Compound & Case & Theory & Remark & Result \\
\hline
near-interface C dangling bond with three Si back-bonds at Al₂O₃/4H-SiC(0001) & 0.9 Å into the 4H-SiC from interface 2, the C face, (000-1), of 4H-SiC against Al2O3, total charge +1, reaction: among the atoms of C-H + H in a bond of the channel, a step that breaks C-Si, C-H and Al-H and forms C-H and C-Al & HISS & one path at one site in one model; the reactants have a lower arrangement; the same calculation in HSE06 missed its lab check & energy of the initial state relative to the neutral dangling bond alone, H2 in the gas and a hole at the valence edge of 4H-SiC -2.99 eV \\
C dangling bond with three Si back bonds near the interface of SiO₂ on 4H-SiC{0001} polar faces & 0.8 Å into the 4H-SiC from interface 2, the C face, (000-1), of 4H-SiC against SiO2, total charge +1, reaction: among the atoms of C-H + H on an anion, a step that breaks C-H and C-H and forms H-H & HSE06 & one path at one site in one model; this method missed its lab check & energy of the initial state relative to the neutral dangling bond alone, H2 in the gas and a hole at the valence edge of 4H-SiC -1.87 eV; energy of the final state relative to the neutral dangling bond alone, H2 in the gas and a hole at the valence edge of 4H-SiC 0.16 eV \\